DFT results

tetragonal LuCo4B4 (space group P42/n) by DFT-r2SCAN -> density 8.54 g/cm³, energy above competing phases -9 meV/atom, states at Fermi level 0.26 per eV per atom